{"formula": "CsReOF6", "sg": "P21/c", "xc": "r2SCAN", "field gradient Vzz (Cs) [×10²¹ V/m²]": 3.70, "field gradient's asymmetry (Cs)": 0.54, "quadrupole coupling size (Cs) [MHz]": 0.307, "highest NQR line (Cs) [MHz]": 0.064, "field gradient Vzz (Re) [×10²¹ V/m²]": -31.7, "field gradient's asymmetry (Re)": 0.03}
{"formula": "Rb3InSb2", "sg": "Ibam", "xc": "r2SCAN+rVV10", "field gradient Vzz (In) [×10²¹ V/m²]": -0.56, "field gradient's asymmetry (In)": 0.07, "quadrupole coupling size (In) [MHz]": 10.5, "highest NQR line (In) [MHz]": 1.75, "field gradient Vzz (Sb) [×10²¹ V/m²]": -25.6, "field gradient's asymmetry (Sb)": 0.19}
{"formula": "LiBaCoF6", "sg": "P21/c", "xc": "r2SCAN+U", "field gradient Vzz (Li) [×10²¹ V/m²]": -0.082, "field gradient's asymmetry (Li)": 0.61, "quadrupole coupling size (Li) [MHz]": 0.080, "highest NQR line (Li) [MHz]": 0.042, "field gradient Vzz (Ba) [×10²¹ V/m²]": -7.12, "field gradient's asymmetry (Ba)": 0.53}
{"formula": "Hf6ZrTi2", "sg": "P6/mmm", "xc": "r2SCAN", "field gradient Vzz (Zr) [×10²¹ V/m²]": -3.23, "field gradient's asymmetry (Zr)": 0.00, "quadrupole coupling size (Zr) [MHz]": 13.8, "highest NQR line (Zr) [MHz]": 4.13, "field gradient Vzz (Ti) [×10²¹ V/m²]": 0.19, "field gradient's asymmetry (Ti)": 0.00}
{"formula": "Ca2Rh5SnSi2", "sg": "P4/mbm", "xc": "r2SCAN", "field gradient Vzz (Si) [×10²¹ V/m²]": -1.93, "field gradient's asymmetry (Si)": 0.46}
{"formula": "SrPd5P2", "sg": "Immm", "xc": "r2SCAN", "field gradient Vzz (Sr) [×10²¹ V/m²]": -1.34, "field gradient's asymmetry (Sr)": 0.04, "quadrupole coupling size (Sr) [MHz]": 9.85, "highest NQR line (Sr) [MHz]": 1.64, "field gradient Vzz (P) [×10²¹ V/m²]": 4.55, "field gradient's asymmetry (P)": 0.93}
{"formula": "Sr2IrAl", "sg": "R3m", "xc": "r2SCAN+rVV10", "field gradient Vzz (Al) [×10²¹ V/m²]": 3.69, "field gradient's asymmetry (Al)": 0.00, "quadrupole coupling size (Al) [MHz]": 13.1, "highest NQR line (Al) [MHz]": 3.92}
{"formula": "CsKTiSe3", "sg": "C2/m", "xc": "r2SCAN+rVV10", "field gradient Vzz (Cs) [×10²¹ V/m²]": 2.82, "field gradient's asymmetry (Cs)": 0.83, "quadrupole coupling size (Cs) [MHz]": 0.234, "highest NQR line (Cs) [MHz]": 0.046, "field gradient Vzz (K) [×10²¹ V/m²]": -1.05, "field gradient's asymmetry (K)": 0.37}
{"formula": "L12 La3In", "xc": "r2SCAN", "field gradient Vzz (La) [×10²¹ V/m²]": 15.0, "field gradient's asymmetry (La)": 0.00, "quadrupole coupling size (La) [MHz]": 74.7, "highest NQR line (La) [MHz]": 16.0, "field gradient Vzz (In) [×10²¹ V/m²]": 0.00}
{"formula": "Ti2IrZn2", "sg": "Cmmm", "xc": "r2SCAN", "field gradient Vzz (Ti) [×10²¹ V/m²]": -2.57, "field gradient's asymmetry (Ti)": 0.43, "quadrupole coupling size (Ti) [MHz]": 15.4, "highest NQR line (Ti) [MHz]": 3.23, "field gradient Vzz (Zn) [×10²¹ V/m²]": 8.26, "field gradient's asymmetry (Zn)": 0.32}
{"formula": "SrCu4BiP2", "sg": "P4/mmm", "xc": "r2SCAN", "field gradient Vzz (P) [×10²¹ V/m²]": 3.53, "field gradient's asymmetry (P)": 0.00}
{"formula": "Sr7SnP6", "sg": "Ibam", "xc": "r2SCAN+rVV10", "field gradient Vzz (Sn) [×10²¹ V/m²]": 8.61, "field gradient's asymmetry (Sn)": 0.29}
{"formula": "NiRhAs", "sg": "Pnma", "xc": "r2SCAN", "field gradient Vzz (As) [×10²¹ V/m²]": -2.75, "field gradient's asymmetry (As)": 0.40, "quadrupole coupling size (As) [MHz]": 20.6, "highest NQR line (As) [MHz]": 10.6}
{"formula": "Ti2Ta4Nb", "sg": "P-1", "xc": "r2SCAN", "field gradient Vzz (Ti) [×10²¹ V/m²]": -1.87, "field gradient's asymmetry (Ti)": 0.71, "quadrupole coupling size (Ti) [MHz]": 11.2, "highest NQR line (Ti) [MHz]": 2.26, "field gradient Vzz (Nb) [×10²¹ V/m²]": 2.87, "field gradient's asymmetry (Nb)": 0.61}
{"formula": "YPd2P2", "sg": "P4/nmm", "xc": "r2SCAN", "field gradient Vzz (Y) [×10²¹ V/m²]": -1.17, "field gradient's asymmetry (Y)": 0.00}
{"formula": "Ba2In5Ge3", "sg": "P-4m2", "xc": "r2SCAN", "field gradient Vzz (Ba) [×10²¹ V/m²]": 0.69, "field gradient's asymmetry (Ba)": 0.69, "quadrupole coupling size (Ba) [MHz]": 3.96, "highest NQR line (Ba) [MHz]": 2.13}